DFT results

Within PET-MAD-S 1.6 (machine-learned potential), zinc incorporated on the gallium sublattice (Zn(Ga)) (site 2 of 2) in ordered In₀.₂Ga₀.₈As₀.₄Sb₀.₆ (space group F222) (1-in-12 replacement) is found to have a substitution energy of 0.27 eV.
Within DFT-PBEsol, the (1 1 0) Al₅Cu₄Rh surface (space group P4/m) (18.6-Å-thick slab) is found to have a surface energy of 1.72 J/m².
Within HSE06+D3(BJ), a neutral tellurium monovacancy (v(Te)) in Pt₂VSe₄Te₂ (space group C2/m) (relative to the pure elements, supercell of 27 atoms) (remark: doubtful: it includes the strain energy of another functional's geometry) is found to have a defect formation energy of 2.64 eV.
Within HSE03, the (100) surface of Cu8In (space group I4/mmm) (15.5 Å film) (remark: doubtful) is found to have a density of states within about 0.2 eV of the Fermi level of 0.278 states/eV per atom.
Within HISS, AuBe5-type Ni₅U is found to have a theoretical band gap of 0.00 eV.
Within DFT-PBEsol, the (0 0 1) RhLaGe₂ surface (space group Cmcm) (8.7-Å-thick slab) is found to have a work function of 4.01 eV.
Within DFT-r2SCAN, Fe3C-type Pt₃Si is found to have a density of states within about 0.4 eV of the Fermi level of 0.291 states/eV per atom.
Within DFT-r2SCAN, a neutral silicon-on-germanium antisite defect (Si(Ge)) (site 5 of 6) in Ge₆Si₅C (space group Pm) (calculated in a cell of 72 atoms) is found to have a mean outward shift of the defect site's first shell of neighbours of -0.035 Å and a largest shift of a host atom of 0.037 Å.
Aluminum incorporated on the gallium sublattice (Al(Ga)) (site 2 of 3) in Ga₈CuMg₂ (space group Cmmm) (1-in-24 replacement) was studied in DFT-PBEsol, where its substitution energy equals 0.07 eV.
Within GAM, the neutral molybdenum self-interstitial (Moᵢ) in Mo₃K₂As₃ (space group P6̄m2) (calculated in a cell of 32 atoms) is found to have a density of states within about 0.4 eV of the Fermi level of 0.481 states/eV per atom.
Cu substituting for Cd in Cs2CdS2 (space group Ibam) (1 in 6) was studied in MACE-MPA-0+D3(BJ) (machine-learned potential), where its substitution energy equals 1.50 eV.
Within SG4, the (1 1 0) Bi₂SnZn surface (space group I4̄2d) (9.1-Å-thick slab) (remark: doubtful: it includes the strain energy of another functional's geometry) is found to have a surface energy of 0.39 J/m².
Scandium incorporated on the molybdenum sublattice (Sc(Mo)) (site 2 of 3) in MoTe₂ (space group P6̄m2) (1-in-12 replacement) was studied in r²SCAN+rVV10 (remark: doubtful: the moment doesn't fit the electron count, so bands are partly filled on this k-mesh), where its net spin moment of the cell equals 1.876 μB and its largest spin moment on one atom equals 0.681 μB.
Within DFT-PBEsol, Mn₂ZrLiSe₆ (space group P3̄m1) is found to have a density of states within about 0.4 eV of the Fermi level of 0.392 states/eV per atom, a spin polarisation near the Fermi level of 49.76 % and a largest spin moment on one atom of 3.803 μB.
Within DFT-r2SCAN, In3Ga2As5 (space group C2) is found to have a lattice constant a of 13.21 Å, a lattice constant b of 5.934 Å, a lattice constant c of 9.349 Å, a density of 5.476 g/cm³, a mean distance to the nearest neighbour of 2.514 Å and a β of the conventional cell of 134.7 °.
MnS₆F₂ (space group C2/m) was studied in HSE06+D3 (remark: not the ground state), where its largest spin moment on one atom equals 4.618 μB.
Within PET-OMAD-S (machine-learned potential), the (0 1 0) K₂RbCl₃ surface (space group Immm) (12.7-Å-thick slab) is found to have a surface energy of 0.12 J/m².
The neutral aluminum self-interstitial (Alᵢ) in Al₂LaSi₂ (space group P3̄m1) (calculated in a cell of 45 atoms) was studied in DFT (LDA), where its density of states within about 0.4 eV of the Fermi level equals 0.322 states/eV per atom.
The (11-20) surface of NiSn (space group P63/mmc) (13.7 Å film) was studied in DFT-r2SCAN, where its work function equals 4.57 eV.
Iron incorporated on the tellurium sublattice (Fe(Te)) (site 3 of 3) in monoclinic As₂Te₃ (1-in-18 replacement) was studied in rVV10 (remark: doubtful: the moment doesn't fit the electron count, so bands are partly filled on this k-mesh), where its net spin moment of the cell equals 1.25 μB and its largest spin moment on one atom equals 1.522 μB.
Within MACE-MPA-0 (machine-learned potential), Ni substituting for Ir in HfIrAl2 (space group Cmcm) (1 in 8) is found to have a substitution energy of 0.63 eV.
Within HSE12s, CaCs₂Se₂ (space group C2/c) is found to have a theoretical widest gap near the Fermi level of 3.213 eV and a theoretical gap between filled and empty levels of 3.213 eV.
Within r²SCAN+D3(BJ), an isolated sheet of ordered W₀.₂Mo₀.₈SSe (space group Cm) (2 monolayers) is found to have a cleavage energy of 0.45 J/m².
Within DFT-HSE06, a (010)-oriented slab of ordered InP₀.₄Sb₀.₆ (film thickness ~9 Å, plane indexed on the ordered lattice, Al replacing the outermost In atoms) is found to have a theoretical band gap of 0.00 eV.
the (1 0 0) ordered In₂S₁.₅Se₁.₅ surface (space group C2) (9.8-Å-thick slab) was studied in DFT-PBEsol, where its theoretical smallest direct gap equals 0.875 eV.
Within TASK, tellurium incorporated on the selenium sublattice (Te(Se)) in a sheet of Ta₂BSe₂ (1-in-14 replacement) is found to have a density of states within about 0.4 eV of the Fermi level of 0.284 states/eV per atom.
The (010) surface of GeSiCSn (space group Pmm2) (16.9 Å film) was studied in HSE12s (remark: doubtful), where its work function equals 4.52 eV.
Within DFT-r2SCAN, a neutral silicon monovacancy (V(Si)) (site 2 of 3) in ZnRh₃La₂Si₄ (space group P4̄m2) (calculated in a cell of 40 atoms) is found to have a density of states within about 0.4 eV of the Fermi level of 0.602 states/eV per atom.
NiAu2Ga2 (space group P3m1) was studied in PBEsol+DMFT, where its largest lasting moment of a d shell in the paramagnet equals 0.057 μB, its largest instantaneous moment of a d shell equals 0.975 μB and its mass enhancement of the quasiparticles equals 1.163.
Within PET-OMAD-S (machine-learned potential), V₃NbO₁₀ (space group P1) is found to have an elastic Debye temperature of 456.9 K.
Zirconium incorporated on the indium sublattice (Zr(In)) in NbInO₄ (space group P2/c) (1-in-4 replacement) was studied in DFT-PBEsol, where its theoretical widest gap near the Fermi level equals 3.236 eV and its theoretical gap between filled and empty levels equals 0.000 eV.
the (1 1 0) Al₅CuNi₃Ir surface (space group P4mm) (4.1-Å-thick slab) was studied in r²SCAN+rVV10, where its work function equals 4.86 eV.